With GGA-PBEsol, we obtain for HfTi$_2$BaO$_6$ [Pmn2$_1$] a density of states within about 0.4 eV of the Fermi level of 0.426 states/eV per atom, a spin polarisation near the Fermi level of 74.56 % and a largest spin moment on one atom of 0.660 μB.

Calculations on Ti8Ta2Al4C5Cl [Pm] (close pair) with HSE yield a density of states within about 0.4 eV of the Fermi level of 0.294 states/eV per atom.

Calculations on a neutral La-on-Ir antisite in LaCoIrGe2 [I-4m2] (25-atom cell) with r²SCAN yield a density of states within about 0.4 eV of the Fermi level of 0.565 states/eV per atom.

With HSE, we obtain for Cd substituting for Ge in Hf4Co7Ge6 [Im-3m] (1 in 12) a density of states within about 0.4 eV of the Fermi level of 0.115 states/eV per atom.

With GGA-PBEsol, we obtain for a neutral palladium vacancy (V$_{Pd}$) in Ga$_2$PdY [Cmcm] (supercell size: 32 atoms) a density of states within about 0.4 eV of the Fermi level of 0.454 states/eV per atom.

With HSE, we obtain for Al$_3$CuPt$_2$ [P$\bar{4}$m2] a density of states within about 0.4 eV of the Fermi level of 0.320 states/eV per atom.

With DFT-LDA, we obtain for substitutional lead on the indium site (Pb$_{In}$) in InSc$_2$Mg [Cmcm] (1 of 12 replaced) a density of states within about 0.4 eV of the Fermi level of 0.832 states/eV per atom.

Calculations on substitutional palladium on the cobalt site (Pd$_{Co}$) in CoMo$_3$ [Pm$\bar{3}$n] (1 of 8 replaced) with GGA-PBEsol yield a density of states within about 0.4 eV of the Fermi level of 1.123 states/eV per atom, a spin polarisation near the Fermi level of -14.47 %, a net spin moment of the cell of 8.532 μB and a largest spin moment on one atom of 0.930 μB.

With r²SCAN, we obtain for AlAu$_2$Y$_3$Mg$_3$ [P31m] a density of states within about 0.4 eV of the Fermi level of 0.566 states/eV per atom.

With DFT-LDA, we obtain for Ru$_2$NbZr [Fm$\bar{3}$m] a density of states within about 0.4 eV of the Fermi level of 1.068 states/eV per atom.

Calculations on GaCa$_3$O [Pm$\bar{3}$m] with r²SCAN yield a density of states within about 0.4 eV of the Fermi level of 0.517 states/eV per atom.

With MS1, we obtain for substitutional bismuth on the ruthenium site (Bi$_{Ru}$) in B2 AlRu [Pm$\bar{3}$m] (1 of 16 replaced) a density of states within about 0.4 eV of the Fermi level of 0.565 states/eV per atom.

Calculations on Ta3Ir5 [Pbam] with GGA-PBEsol yield a density of states within about 0.4 eV of the Fermi level of 0.670 states/eV per atom.

Calculations on a neutral gallium-on-vanadium antisite (Ga$_{V}$) (site 1 of 2) in Ga$_2$RuV$_5$ [P$\bar{4}$m2] (supercell size: 32 atoms) with BEEF-vdW yield a density of states within about 0.4 eV of the Fermi level of 0.910 states/eV per atom.

Calculations on substitutional cadmium on the aluminum site (Cd$_{Al}$) in Al$_2$RuMo$_5$ [P$\bar{4}$m2] (1 of 8 replaced) with HSE yield a density of states within about 0.4 eV of the Fermi level of 0.427 states/eV per atom.

With HSE, we obtain for substitutional silver on the copper site (Ag$_{Cu}$) in AlCuV$_2$ [P4/mmm] (1 of 8 replaced) a density of states within about 0.4 eV of the Fermi level of 0.635 states/eV per atom.

Calculations on D022 Al$_3$Ti with optB88-vdW yield a density of states within about 0.4 eV of the Fermi level of 0.467 states/eV per atom.

With r²SCAN, we obtain for Si substituting for Bi in La3CoBi [R-3m] (1 in 7) a density of states within about 0.4 eV of the Fermi level of 0.837 states/eV per atom.

Calculations on WMg$_3$N$_3$ [Cmcm] with GGA-PBEsol yield a density of states within about 0.4 eV of the Fermi level of 0.062 states/eV per atom, a shear modulus (Hill average) of 90.95 GPa, a Young's modulus (Hill average) of 224.8 GPa, a Poisson's ratio (Hill average) of 0.236, a longitudinal speed of sound in a polycrystal of 6.518 km/s and a transverse speed of sound in a polycrystal of 3.832 km/s.

Calculations on substitutional silver on the platinum site (Ag$_{Pt}$) in Al$_3$Pd$_3$PtSi [R3] (1 of 4 replaced) with TPSS yield a density of states within about 0.4 eV of the Fermi level of 0.270 states/eV per atom.

With HSE, we obtain for substitutional lithium on the silicon site (Li$_{Si}$) in C40 TaSi$_2$ (x_Li = 5.56%) a density of states within about 0.4 eV of the Fermi level of 0.217 states/eV per atom.

With GGA-PBEsol, we obtain for substitutional lithium on the copper site (Li$_{Cu}$) in CuCo$_4$Ta [F$\bar{4}$3m] (1 of 4 replaced) a density of states within about 0.4 eV of the Fermi level of 1.229 states/eV per atom, a spin polarisation near the Fermi level of -40.72 %, a net spin moment of the cell of 10.22 μB and a largest spin moment on one atom of 0.760 μB.

Calculations on Ni substituting for V in SrVO2H [P4/mmm] (1 in 8) with HSE yield a density of states within about 0.4 eV of the Fermi level of 0.133 states/eV per atom, a spin polarisation near the Fermi level of 100 %, a net spin moment of the cell of 15 μB and a largest spin moment on one atom of 1.617 μB.

Calculations on InZn$_3$Au$_4$ [Pmma] with OFR2 (remark: doubtful) yield a density of states within about 0.4 eV of the Fermi level of 0.241 states/eV per atom.

With HSEsol, we obtain for Ag$_3$AsO$_4$ [P$\bar{4}$3n] a density of states within about 0.4 eV of the Fermi level of 0.004 states/eV per atom.

With GGA-PBEsol, we obtain for Cd substituting for In in Ca2PdIn [P4/mmm] (1 in 8) a density of states within about 0.4 eV of the Fermi level of 0.521 states/eV per atom.

Calculations on In$_4$AgAu$_{15}$ [P4/mmm] with AM05 yield a density of states within about 0.4 eV of the Fermi level of 0.323 states/eV per atom.

With rev-vdW-DF2, we obtain for substitutional titanium on the zirconium site (Ti$_{Zr}$) in PdZrAs [P31m] (1 of 9 replaced) a density of states within about 0.4 eV of the Fermi level of 0.625 states/eV per atom.

With r²SCAN, we obtain for MnAuCuAl [F-43m] (remark: doubtful) a density of states within about 0.4 eV of the Fermi level of 0.279 states/eV per atom and a spin polarisation near the Fermi level of -19.29 %.

With optPBE-vdW, we obtain for In$_2$AgSr [Cmcm] a density of states within about 0.4 eV of the Fermi level of 0.407 states/eV per atom.

With HSE, we obtain for Li substituting for Si (site 2 of 3) in Mg9Si5 [P63/m] (1 in 10) a density of states within about 0.4 eV of the Fermi level of 0.185 states/eV per atom.

Calculations on substitutional manganese on the cobalt site (Mn$_{Co}$) in AuCo$_2$Te$_4$ [I4$_1$/amd] (1 of 8 replaced) with r²SCAN yield a density of states within about 0.4 eV of the Fermi level of 0.344 states/eV per atom, a spin polarisation near the Fermi level of 8.15 %, a net spin moment of the cell of 2.847 μB and a largest spin moment on one atom of 3.616 μB.